MgO₂V (C2/m) by LC-ωPBE → calculated band gap 8.65 eV
RbK3S2 (P-4m2) by r2SCAN (remark: without LO-TO splitting) → top optical phonon 188 cm⁻¹